Relaxed structures from a DFT study of a regular Al-O bond near the interface of Al2O3 on GaN(0001)

They can include metastable forms and reference structures, such as a clean host or a free molecule. Learned potentials proposed many of the starting structures, and made any amorphous part.

A reaction's end (Al52Ga75H6N75O79), relaxed in r2SCAN:
287
Lattice="11.4785 0 0 -0.4415 11.47 0 -0.3313 -0.3754 23.6772" pbc="T T T"
N 5.575 3.211 0.001
N 0.782 10.041 0.038
N 8.717 2.412 0.146
N 2.519 3.992 0.068
N 7.844 5.418 0.094
N 6.532 0.141 0.245
N 0.334 1.654 0.2
N 10.94 4.721 0.151
N 4.74 6.259 0.182
N 6.961 8.531 0.157
N 3.902 9.351 0.182
N 9.172 10.828 0.235
N 1.674 7.027 0.251
N 10.016 7.732 0.404
Ga 5.157 1.455 0.688
Ga 2.154 2.178 0.694
Ga 7.327 3.678 0.729
Ga 2.54 10.602 0.747
Ga 8.309 0.662 0.838
Ga 10.461 2.947 0.794
Ga 4.305 4.451 0.756
Ga 1.214 5.208 0.811
Ga 6.558 6.718 0.778
Ga 3.469 7.561 0.822
Ga 0.333 8.312 0.828
Ga 5.666 9.8 0.838
Ga 10.958 11.3 0.784
Ga 9.549 5.888 0.897
Ga 8.676 9.06 0.894
N 5.177 1.412 2.677
N 2.106 2.18 2.671
N 10.493 2.934 2.742
N 7.383 3.689 2.717
N 4.298 4.469 2.722
N 6.526 6.76 2.744
N 2.53 10.598 2.708
N 10.945 11.343 2.737
N 8.287 0.65 2.774
N 1.216 5.236 2.753
N 9.599 5.961 2.818
N 3.425 7.543 2.759
N 0.345 8.301 2.769
N 8.715 9.065 2.819
N 5.64 9.826 2.773
Ga 3.422 0.911 3.346
Ga 6.505 0.156 3.372
Ga 0.35 1.661 3.362
Ga 8.717 2.441 3.386
Ga 5.622 3.186 3.35
Ga 2.541 3.952 3.367
Ga 10.941 4.705 3.418
Ga 7.816 5.462 3.396
Ga 4.753 6.253 3.362
Ga 1.662 7.019 3.399
Ga 10.049 7.772 3.395
Ga 6.949 8.541 3.417
Ga 3.86 9.335 3.378
Ga 0.785 10.082 3.4
Ga 9.176 10.853 3.41
N 6.511 0.159 5.323
N 3.415 0.912 5.306
N 0.341 1.666 5.322
N 8.73 2.441 5.343
N 5.632 3.2 5.309
N 2.532 3.961 5.327
N 7.833 5.49 5.341
N 4.75 6.27 5.317
N 1.654 7.019 5.346
N 10.053 7.783 5.348
N 3.859 9.336 5.329
N 0.775 10.08 5.346
N 10.937 4.72 5.364
N 6.957 8.566 5.359
N 9.176 10.857 5.356
Ga 4.308 4.48 5.933
Ga 8.279 0.654 5.977
Ga 5.177 1.422 5.954
Ga 2.096 2.177 5.977
Ga 10.5 2.933 5.989
Ga 7.396 3.709 5.97
Ga 1.218 5.239 5.996
Ga 9.601 6 5.976
Ga 6.519 6.776 5.965
Ga 3.422 7.547 5.954
Ga 0.334 8.297 5.992
Ga 8.737 9.067 5.985
Ga 5.626 9.85 5.968
Ga 2.533 10.606 5.976
Ga 10.941 11.359 5.995
N -0.086 -0.117 7.949
N 8.281 0.65 7.931
N 5.166 1.434 7.9
N 2.089 2.182 7.939
N 10.508 2.935 7.947
N 7.406 3.721 7.922
N 4.31 4.498 7.877
N 9.598 6.004 7.927
N 6.534 6.802 7.907
N 3.417 7.56 7.901
N 0.337 8.295 7.946
N 8.755 9.074 7.934
N 5.624 9.871 7.917
N 2.522 10.611 7.924
N 1.209 5.246 7.965
Ga 5.624 3.214 8.513
Ga 2.565 3.966 8.534
Ga 4.761 6.291 8.491
Ga 6.968 8.605 8.53
Ga 3.855 9.349 8.542
Ga 6.499 0.192 8.575
Ga 3.417 0.91 8.579
Ga 0.335 1.648 8.621
Ga 8.731 2.432 8.554
Ga 10.896 4.733 8.584
Ga 7.834 5.516 8.569
Ga 1.67 7.043 8.579
Ga 10.055 7.772 8.593
Ga 0.779 10.066 8.615
Ga 9.185 10.862 8.589
N 5.622 3.24 10.445
N 4.776 6.323 10.409
N 6.466 0.26 10.529
N 3.393 0.908 10.536
N 8.738 2.441 10.493
N 2.599 3.971 10.491
N 7.807 5.529 10.535
N 10.057 7.747 10.546
N 6.976 8.666 10.463
N 3.846 9.369 10.479
N 9.207 10.88 10.535
N 0.328 1.62 10.609
N 10.87 4.738 10.56
N 1.694 7.023 10.563
N 0.789 10.01 10.578
Ga 7.39 3.711 11.043
Ga 1.222 5.209 10.997
Ga 2.106 2.2 11.145
Ga 10.477 2.922 11.143
Ga 4.373 4.56 11.054
Ga 6.502 6.867 11.089
Ga 3.486 7.586 11.091
Ga 8.764 9.105 11.105
Ga 5.618 9.926 11.074
Ga 8.27 0.661 11.196
Ga 5.111 1.527 11.194
Ga 2.528 10.594 11.207
Ga 9.531 6.018 11.288
Ga 0.329 8.229 11.251
Ga -0.519 11.261 11.305
H 8.3 0.588 12.729
O 1.125 5.021 12.831
O 7.328 3.35 12.866
O 4.843 4.832 12.874
O 6.584 7.394 12.853
O 3.901 7.529 12.89
O 9.069 8.976 12.935
O 5.312 10.03 12.884
O 4.666 2.043 12.985
O 1.848 2.418 12.969
O 10.434 3.014 13.087
O 0.218 7.845 13.147
O -0.252 10.713 13.106
O 2.548 10.805 13.083
O 9.052 6.149 13.152
Al 5.637 3.375 13.738
Al 8.143 7.681 13.682
Al 0.59 3.554 13.759
Al 5.298 8.423 13.81
Al 8.765 2.946 13.883
Al 4.07 6.076 13.903
Al 0.865 6.386 13.916
Al 4.138 10.93 13.977
Al 10.566 9.201 14.086
Al 3.012 2.37 14.338
Al 1.143 11.092 14.312
O 8.707 1.376 14.747
O 2.46 6.217 14.723
O 4.153 3.695 14.942
O -0.24 5.296 14.864
Al 9.39 5.785 14.939
O 6.963 8.65 14.856
O 5.603 0.512 14.969
O 4.278 9.457 14.991
O 3.164 0.722 15.141
O 5.072 6.877 15.093
O 9.615 7.676 15.125
O 0.509 0.763 15.215
O 6.671 3.019 15.212
O 8.972 4.081 15.162
O 0.704 9.556 15.219
O 9.471 10.304 15.225
O 1.497 3.123 15.261
Al 10.221 0.561 15.36
Al 7.075 1.217 15.56
O 7.549 6.007 15.693
Al 7.983 9.677 15.91
Al 6.495 7.367 16.146
Al 7.46 4.275 16.266
Al 2.523 6.584 16.441
Al 4.56 0.895 16.471
O 7.274 11.127 16.526
Al 0.739 2.093 16.585
O 10.412 1.644 16.748
Al 4.32 4.035 16.673
Al -0.068 5.251 16.659
Al 4.126 9.231 16.685
O 0.792 6.791 16.771
Al 0.951 8.86 16.833
O 2.686 8.271 16.854
O 9.78 5.877 16.968
Al 9.539 7.64 17.111
O 7.937 8.359 17.112
O 6.198 1.497 17.182
O 3.857 2.425 17.214
O 5.9 4.581 17.329
O 3.185 5.271 17.396
O 5.349 8.101 17.38
O 10.725 8.907 17.441
O 0.231 3.731 17.457
O 4.026 10.821 17.463
O 8.509 3.858 17.739
Al 7.166 0.393 18.035
Al 9.527 2.478 17.976
O 1.611 1.507 18.095
O 1.458 9.824 18.457
O 8.558 1.157 18.688
Al 9.055 5.352 18.723
Al 3.305 2.372 18.895
O 9.605 7.168 19.049
Al 10.458 9.584 19.026
Al 1.638 0.054 19.138
Al 5.855 4.654 19.148
Al 5.085 7.732 19.098
O -0.129 -0.204 19.178
O 5.965 10.833 19.226
Al 0.348 3.548 19.329
O 10.553 2.324 19.43
O 2.17 3.741 19.38
O 10.732 5.002 19.42
Al 2.89 5.406 19.387
O 4.627 6.056 19.41
O 3.747 8.878 19.432
Al 4.156 10.711 19.37
O 3.481 0.661 19.536
O 1.584 6.734 19.468
O 8.811 10.134 19.522
O 4.799 3.293 19.635
Al 9.909 0.641 19.733
O 7.496 5.132 19.709
Al 1.917 8.522 19.676
Al -0.293 6.724 19.896
O 6.541 8.147 19.942
Al 7.155 9.754 19.897
O -0.007 8.64 20.202
H 9.225 8.559 20.711
O 1.708 -0.188 21.04
O 6.694 2.134 21.34
O 0.533 3.594 21.296
O 2.992 5.213 21.314
O 4.034 10.673 21.326
O 9.228 0.706 21.386
Al 5.197 2.959 21.542
O 2.038 8.751 21.465
O 3.42 2.323 21.561
O 8.936 3.811 21.599
O 5.719 4.752 21.566
O 10.719 6.208 21.603
O 9.426 8.742 21.645
Al 3.231 0.506 21.677
Al 7.508 5.001 21.652
O 4.82 7.667 21.722
O 7.162 9.857 21.659
Al 2.227 3.668 21.846
O 7.835 6.746 21.781
Al 0.518 9.788 21.778
H 10.557 10.703 21.781
Al 8.285 2.12 21.946
Al 10.592 4.413 21.947
Al 6.628 8.104 21.893
Al 4.449 5.927 22.003
Al 3.678 9.047 22.001
Al 8.845 10.47 22.062
Al 9.443 7.155 22.323
H 6.249 -0.284 22.902
H -0.035 1.246 22.856
H 1.343 6.676 22.908
N 3.087 0.491 23.646

A reaction's end (Al52Ga75H6N75O79), relaxed in HSE06:
287
Lattice="11.4785 0 0 -0.4415 11.47 0 -0.3313 -0.3754 23.6772" pbc="T T T"
N 7.853 5.496 0.047
N 0.793 10.073 0.042
N 8.734 2.458 0.123
N 2.516 3.998 0.064
N 10.944 4.782 0.142
N 6.535 0.17 0.239
N 4.741 6.262 0.179
N 6.957 8.556 0.157
N 3.901 9.357 0.188
N 0.322 1.682 0.264
N 1.676 7.054 0.262
N 10.034 7.83 0.3
N 9.153 10.891 0.28
Ga 5.152 1.48 0.674
Ga 2.155 2.191 0.709
Ga 7.342 3.738 0.679
Ga 4.3 4.463 0.749
Ga 2.542 10.62 0.744
Ga 10.461 3.009 0.801
Ga 1.221 5.234 0.805
Ga 9.564 6.004 0.813
Ga 6.549 6.751 0.776
Ga 3.473 7.57 0.825
Ga 0.334 8.347 0.842
Ga 5.661 9.826 0.83
Ga 10.962 11.322 0.817
Ga 8.295 0.728 0.856
Ga 8.677 9.088 0.888
N 5.178 1.439 2.665
N 2.11 2.2 2.681
N 10.49 2.973 2.745
N 7.387 3.727 2.68
N 4.298 4.487 2.713
N 1.222 5.258 2.748
N 6.524 6.786 2.736
N 2.534 10.619 2.71
N 8.283 0.69 2.782
N 9.604 6.014 2.761
N 3.43 7.56 2.761
N 0.346 8.325 2.775
N 8.715 9.091 2.81
N 5.641 9.853 2.766
N 10.947 11.365 2.756
Ga 3.427 0.932 3.346
Ga 5.631 3.213 3.334
Ga 6.501 0.183 3.37
Ga 0.348 1.693 3.362
Ga 8.715 2.483 3.381
Ga 2.543 3.973 3.367
Ga 10.935 4.75 3.396
Ga 7.831 5.496 3.366
Ga 4.756 6.269 3.359
Ga 1.666 7.038 3.398
Ga 10.049 7.802 3.396
Ga 6.949 8.566 3.409
Ga 3.863 9.354 3.375
Ga 0.791 10.106 3.409
Ga 9.171 10.881 3.407
N 6.511 0.178 5.319
N 3.418 0.931 5.305
N 0.341 1.688 5.321
N 8.73 2.466 5.335
N 5.636 3.22 5.295
N 2.534 3.979 5.325
N 10.935 4.747 5.347
N 7.84 5.512 5.318
N 4.753 6.285 5.313
N 1.657 7.037 5.344
N 10.054 7.804 5.345
N 3.861 9.352 5.326
N 6.959 8.584 5.351
N 0.778 10.099 5.35
N 9.175 10.877 5.353
Ga 5.18 1.444 5.95
Ga 4.309 4.495 5.929
Ga 11.384 -0.09 5.993
Ga 8.28 0.677 5.969
Ga 2.097 2.195 5.975
Ga 10.501 2.959 5.98
Ga 7.397 3.734 5.958
Ga 1.218 5.256 5.99
Ga 9.602 6.02 5.97
Ga 6.523 6.792 5.954
Ga 3.426 7.562 5.952
Ga 0.337 8.315 5.99
Ga 8.737 9.088 5.979
Ga 5.628 9.867 5.962
Ga 2.538 10.623 5.976
N -0.083 -0.102 7.947
N 8.285 0.666 7.921
N 5.169 1.447 7.896
N 2.09 2.194 7.936
N 10.511 2.948 7.939
N 7.405 3.737 7.909
N 4.309 4.507 7.872
N 9.599 6.016 7.92
N 6.534 6.811 7.898
N 3.42 7.569 7.901
N 0.34 8.306 7.942
N 8.756 9.087 7.928
N 5.625 9.881 7.908
N 2.525 10.622 7.922
N 1.209 5.256 7.96
Ga 8.731 2.45 8.542
Ga 5.626 3.228 8.509
Ga 2.565 3.975 8.536
Ga 4.762 6.296 8.489
Ga 6.969 8.615 8.519
Ga 3.857 9.36 8.537
Ga 6.503 0.202 8.561
Ga 3.417 0.923 8.577
Ga 0.338 1.663 8.622
Ga 10.897 4.744 8.579
Ga 7.835 5.526 8.562
Ga 1.671 7.051 8.574
Ga 10.057 7.784 8.585
Ga 0.782 10.078 8.611
Ga 9.187 10.876 8.581
N 5.622 3.248 10.439
N 4.777 6.318 10.412
N 6.476 0.257 10.511
N 3.393 0.916 10.531
N 8.737 2.456 10.479
N 2.596 3.975 10.494
N 7.806 5.533 10.525
N 10.06 7.751 10.536
N 6.979 8.671 10.451
N 3.847 9.374 10.473
N 9.211 10.885 10.528
N 0.332 1.628 10.614
N 10.87 4.743 10.553
N 1.695 7.024 10.557
N 0.793 10.012 10.574
Ga 7.386 3.716 11.048
Ga 1.219 5.211 11
Ga 10.473 2.927 11.144
Ga 4.371 4.556 11.068
Ga 6.505 6.874 11.073
Ga 3.486 7.588 11.079
Ga 8.766 9.109 11.092
Ga 5.62 9.929 11.067
Ga 8.275 0.673 11.174
Ga 5.126 1.521 11.176
Ga 2.112 2.206 11.165
Ga 0.332 8.229 11.247
Ga 2.53 10.603 11.204
Ga 9.529 6.021 11.274
Ga -0.515 11.263 11.299
H 8.317 0.632 12.713
O 1.101 5.014 12.831
O 6.582 7.4 12.836
O 7.314 3.35 12.868
O 4.784 4.784 12.912
O 3.896 7.527 12.878
O 9.076 8.964 12.92
O 5.309 10.028 12.877
O 4.728 1.963 12.961
O 1.85 2.431 12.996
O 10.413 3.002 13.085
O 9.038 6.143 13.137
O 0.222 7.831 13.143
O -0.248 10.698 13.098
O 2.543 10.809 13.083
Al 5.613 3.312 13.748
Al 8.142 7.678 13.663
Al 0.556 3.555 13.772
Al 5.296 8.421 13.802
Al 8.736 2.915 13.887
Al 4.061 6.09 13.895
Al 0.854 6.371 13.925
Al 4.136 10.933 13.965
Al 10.57 9.191 14.073
Al 1.133 11.076 14.316
Al 2.93 2.347 14.424
O 2.456 6.185 14.726
O 8.69 1.345 14.754
O 6.969 8.643 14.842
O -0.259 5.259 14.85
Al 9.363 5.758 14.916
O 5.582 0.486 15
O 4.152 3.572 14.989
O 4.269 9.451 14.979
O 5.083 6.883 15.064
O 9.627 7.647 15.102
O 0.476 0.738 15.219
O 3.129 0.696 15.167
O 6.68 2.984 15.216
O 8.968 4.054 15.164
O 0.7 9.544 15.218
O 9.458 10.272 15.212
O 1.434 3.094 15.296
Al 10.192 0.525 15.373
Al 7.061 1.186 15.584
O 7.535 5.973 15.679
Al 7.976 9.66 15.916
Al 6.504 7.352 16.12
Al 7.459 4.246 16.271
Al 4.545 0.848 16.493
Al 2.488 6.518 16.459
O 7.279 11.108 16.548
Al 0.695 2.023 16.62
Al -0.105 5.187 16.647
Al 4.331 3.95 16.714
Al 4.105 9.188 16.666
O 10.374 1.569 16.788
O 0.77 6.701 16.785
O 2.667 8.215 16.827
Al 0.954 8.897 16.852
O 9.758 5.864 16.958
Al 9.58 7.639 17.033
O 7.95 8.313 17.078
O 6.183 1.452 17.201
O 3.831 2.353 17.281
O 5.908 4.516 17.355
O 3.198 5.204 17.389
O 5.349 8.075 17.357
O 10.732 8.916 17.437
O 0.169 3.672 17.474
O 4.018 10.772 17.474
O 8.51 3.854 17.75
Al 9.52 2.469 18
Al 7.158 0.356 18.065
O 1.548 1.392 18.116
O 1.532 9.779 18.428
O 8.517 1.178 18.727
Al 9.051 5.384 18.691
Al 3.288 2.301 18.962
O 9.666 7.232 19.008
Al 1.577 -0.075 19.146
Al 5.075 7.684 19.063
Al 10.297 9.347 19.114
Al 5.882 4.634 19.18
Al 0.318 3.539 19.341
O 5.937 10.796 19.257
O -0.605 11.062 19.313
O 10.557 2.267 19.44
O 2.154 3.672 19.377
O 10.698 4.999 19.403
Al 2.927 5.323 19.37
O 4.643 6.013 19.388
O 1.646 6.633 19.421
O 3.749 8.816 19.433
O 8.709 10.143 19.384
Al 4.124 10.646 19.372
O 3.412 0.58 19.596
Al 1.944 8.433 19.646
Al 9.885 0.543 19.68
O 4.808 3.27 19.671
O 7.524 5.2 19.701
Al -0.229 6.683 19.827
O 6.495 8.104 19.944
Al 7.139 9.684 19.87
O 0.107 8.503 20.09
O 1.237 11.036 21.091
H 0.531 1.065 21.333
H 0.234 1.748 21.31
O 0.535 3.756 21.282
O 3.056 5.148 21.296
O 4.006 10.6 21.334
O 9.308 0.648 21.403
O 6.729 2.103 21.351
O 3.392 2.27 21.542
Al 5.229 2.945 21.548
O 5.797 4.774 21.538
O 2.05 8.553 21.48
O 8.959 3.865 21.591
O 10.749 6.331 21.558
O 7.255 9.753 21.64
Al 3.186 0.426 21.667
Al 7.59 5.129 21.65
O 8.005 6.917 21.733
O 4.837 7.631 21.747
Al 2.234 3.656 21.84
O 10.031 9.261 21.756
Al 0.497 9.522 21.773
Al 8.335 2.144 21.917
Al 10.59 4.549 21.945
Al 6.626 8.072 21.894
Al 4.479 5.894 21.999
Al 3.661 8.98 22.007
Al 8.773 10.486 22.135
Al 9.603 7.536 22.154
H 6.239 -0.241 22.898
H -0.045 1.292 22.925
H 1.351 6.711 22.922
N 3.084 0.503 23.647
N 5.249 2.862 23.654

A reaction's end (Al52Ga75H6N75O79), relaxed in HSE06:
287
Lattice="11.4785 0 0 -0.4415 11.47 0 -0.3313 -0.3754 23.6772" pbc="T T T"
N 5.576 3.22 0.011
N 2.519 4.001 0.068
N 10.941 4.731 0.148
N 7.843 5.426 0.096
N 0.793 10.07 0.07
N 0.335 1.665 0.209
N 8.72 2.419 0.151
N 4.735 6.268 0.183
N 6.956 8.538 0.155
N 3.895 9.359 0.177
N 9.169 10.844 0.249
N 6.532 0.148 0.251
N 1.667 7.04 0.251
N 10.005 7.725 0.402
Ga 5.162 1.465 0.696
Ga 2.156 2.188 0.697
Ga 7.329 3.687 0.727
Ga 8.307 0.672 0.846
Ga 10.462 2.959 0.796
Ga 4.303 4.46 0.757
Ga 1.212 5.218 0.809
Ga 6.557 6.726 0.775
Ga 3.463 7.57 0.822
Ga 0.319 8.32 0.823
Ga 5.663 9.806 0.835
Ga 2.553 10.617 0.767
Ga 10.951 11.318 0.801
Ga 9.548 5.894 0.895
Ga 8.676 9.066 0.891
N 5.177 1.419 2.682
N 2.107 2.187 2.674
N 10.492 2.942 2.744
N 7.382 3.696 2.717
N 4.296 4.476 2.722
N 6.523 6.766 2.742
N 2.534 10.607 2.721
N 10.943 11.352 2.748
N 8.285 0.659 2.78
N 1.215 5.243 2.751
N 9.597 5.966 2.819
N 3.423 7.551 2.759
N 0.341 8.309 2.765
N 8.712 9.071 2.817
N 5.637 9.832 2.771
Ga 5.622 3.194 3.35
Ga 6.504 0.162 3.374
Ga 3.423 0.922 3.352
Ga 0.35 1.671 3.366
Ga 8.716 2.449 3.387
Ga 2.54 3.96 3.367
Ga 10.94 4.712 3.418
Ga 7.815 5.469 3.393
Ga 4.752 6.26 3.361
Ga 1.659 7.027 3.396
Ga 10.046 7.778 3.392
Ga 6.948 8.547 3.414
Ga 3.861 9.34 3.383
Ga 0.784 10.088 3.401
Ga 9.173 10.859 3.412
N 6.51 0.164 5.324
N 3.414 0.919 5.31
N 0.341 1.672 5.324
N 8.729 2.447 5.343
N 5.631 3.206 5.309
N 2.531 3.966 5.326
N 7.832 5.496 5.339
N 4.748 6.275 5.316
N 1.653 7.025 5.344
N 10.051 7.788 5.346
N 3.858 9.341 5.331
N 0.775 10.085 5.346
N 10.936 4.726 5.363
N 6.956 8.57 5.357
N 9.174 10.861 5.358
Ga 4.307 4.485 5.931
Ga 8.278 0.659 5.976
Ga 5.177 1.428 5.954
Ga 2.095 2.183 5.978
Ga 10.499 2.939 5.988
Ga 7.395 3.716 5.967
Ga 1.217 5.244 5.994
Ga 9.6 6.005 5.973
Ga 6.518 6.781 5.962
Ga 3.421 7.551 5.953
Ga 0.333 8.302 5.989
Ga 8.735 9.072 5.982
Ga 5.627 9.854 5.968
Ga 2.533 10.611 5.975
Ga 10.94 11.364 5.994
N -0.087 -0.113 7.947
N 8.281 0.655 7.929
N 5.166 1.437 7.9
N 2.088 2.185 7.938
N 10.508 2.938 7.945
N 7.404 3.726 7.918
N 4.309 4.501 7.874
N 9.597 6.008 7.923
N 6.532 6.805 7.905
N 3.417 7.562 7.9
N 0.336 8.298 7.943
N 8.752 9.077 7.932
N 5.623 9.874 7.916
N 2.521 10.614 7.923
N 1.208 5.249 7.962
Ga 8.73 2.438 8.547
Ga 5.623 3.218 8.51
Ga 2.564 3.969 8.531
Ga 4.76 6.293 8.489
Ga 6.966 8.608 8.528
Ga 3.855 9.352 8.538
Ga 6.499 0.194 8.572
Ga 3.416 0.914 8.577
Ga 0.335 1.652 8.618
Ga 10.895 4.737 8.579
Ga 7.833 5.519 8.565
Ga 1.669 7.046 8.574
Ga 10.054 7.776 8.588
Ga 0.778 10.069 8.611
Ga 9.184 10.865 8.584
N 5.62 3.242 10.441
N 4.777 6.321 10.408
N 6.467 0.26 10.526
N 3.392 0.91 10.532
N 8.739 2.45 10.483
N 2.598 3.973 10.485
N 7.804 5.53 10.53
N 10.056 7.748 10.539
N 6.974 8.668 10.46
N 3.845 9.371 10.475
N 9.206 10.88 10.531
N 0.328 1.622 10.606
N 10.87 4.741 10.553
N 1.695 7.024 10.556
N 0.79 10.01 10.574
Ga 7.387 3.712 11.041
Ga 1.221 5.21 10.989
Ga 2.107 2.203 11.143
Ga 10.476 2.925 11.138
Ga 4.372 4.559 11.054
Ga 6.502 6.87 11.085
Ga 3.487 7.587 11.082
Ga 8.762 9.104 11.1
Ga 5.615 9.928 11.074
Ga 8.272 0.669 11.181
Ga 5.112 1.526 11.187
Ga 0.328 8.227 11.243
Ga 2.527 10.597 11.203
Ga 9.529 6.02 11.28
Ga -0.519 11.26 11.297
H 8.318 0.623 12.72
O 1.127 5.017 12.82
O 6.584 7.396 12.849
O 7.32 3.341 12.861
O 4.83 4.817 12.879
O 3.907 7.528 12.88
O 9.067 8.968 12.928
O 5.3 10.031 12.883
O 4.676 2.023 12.978
O 1.854 2.423 12.967
O 10.434 3.008 13.079
O 9.051 6.148 13.143
O 0.219 7.835 13.138
O -0.252 10.702 13.098
O 2.541 10.803 13.082
Al 5.63 3.354 13.738
Al 8.145 7.674 13.68
Al 0.588 3.554 13.753
Al 5.297 8.427 13.806
Al 8.758 2.931 13.872
Al 4.077 6.082 13.891
Al 0.867 6.378 13.906
Al 4.128 10.933 13.982
Al 10.562 9.192 14.076
Al 3.003 2.357 14.346
Al 1.134 11.073 14.306
O 8.711 1.367 14.746
O 2.466 6.215 14.711
O -0.233 5.277 14.843
O 4.153 3.667 14.946
Al 9.389 5.776 14.932
O 6.962 8.648 14.851
O 5.607 0.499 14.975
O 4.271 9.454 14.989
O 3.173 0.711 15.141
O 8.959 4.077 15.14
O 5.069 6.883 15.087
O 9.603 7.67 15.112
O 0.512 0.745 15.218
O 6.67 3.003 15.211
O 0.698 9.537 15.213
O 9.477 10.296 15.215
O 1.487 3.107 15.257
Al 10.222 0.55 15.359
Al 7.08 1.202 15.564
O 7.54 6.001 15.694
Al 7.994 9.663 15.9
Al 6.493 7.367 16.137
Al 7.46 4.267 16.253
Al 2.529 6.575 16.43
Al 4.571 0.882 16.474
O 7.296 11.117 16.52
Al 0.741 2.08 16.585
Al -0.063 5.23 16.636
O 10.419 1.632 16.746
Al 4.323 4.02 16.672
Al 4.12 9.222 16.68
O 0.797 6.772 16.753
Al 0.938 8.827 16.819
O 9.785 5.846 16.918
O 2.677 8.263 16.856
Al 9.527 7.605 17.107
O 7.933 8.349 17.102
O 6.207 1.465 17.185
O 3.869 2.413 17.221
O 5.9 4.569 17.327
O 3.186 5.262 17.388
O 5.34 8.093 17.376
O 10.715 8.883 17.422
O 0.234 3.719 17.453
O 4.028 10.807 17.468
O 8.512 3.845 17.724
Al 7.183 0.363 18.034
Al 9.535 2.468 17.972
O 1.621 1.506 18.098
O 1.425 9.804 18.474
O 8.555 1.163 18.684
Al 9.049 5.322 18.707
Al 3.315 2.371 18.898
O 9.596 7.104 18.982
Al 10.45 9.609 18.979
Al 1.649 0.058 19.142
Al 5.851 4.652 19.142
Al 5.074 7.731 19.093
O -0.115 -0.194 19.179
O 5.991 10.791 19.224
Al 0.349 3.531 19.325
O 10.554 2.31 19.428
O 2.171 3.738 19.384
O 10.724 4.972 19.414
Al 2.885 5.404 19.386
O 4.618 6.055 19.402
O 3.736 8.875 19.442
Al 4.178 10.705 19.371
O 3.497 0.657 19.532
O 1.563 6.741 19.471
O 8.825 10.171 19.49
O 4.799 3.298 19.64
Al 9.899 0.626 19.729
O 7.494 5.111 19.706
Al 1.912 8.52 19.673
Al -0.328 6.694 19.859
O 6.522 8.133 19.945
Al 7.204 9.708 19.89
O -0.091 8.629 20.192
O 1.726 -0.133 21.049
H 10.197 8.752 21.036
O 0.532 3.608 21.296
O 2.988 5.221 21.31
O 4.039 10.676 21.326
O 9.225 0.701 21.389
O 6.697 2.154 21.356
O 2.006 8.794 21.452
O 3.43 2.337 21.563
Al 5.202 2.976 21.551
O 8.935 3.814 21.606
O 5.715 4.763 21.571
Al 7.505 5.002 21.649
O 10.682 6.22 21.578
Al 3.259 0.528 21.68
O 4.8 7.673 21.724
O 9.509 8.792 21.741
O 7.193 9.828 21.652
Al 2.226 3.677 21.843
O 7.815 6.754 21.778
Al 0.57 9.889 21.846
H 10.591 10.741 21.761
Al 10.587 4.427 21.94
Al 6.613 8.102 21.886
Al 8.289 2.124 21.951
Al 4.442 5.932 22.005
Al 3.664 9.056 21.994
Al 8.847 10.466 22.074
Al 9.411 7.175 22.31
H 6.25 -0.276 22.909
H -0.039 1.255 22.868
H 1.335 6.683 22.911
N 3.095 0.502 23.651
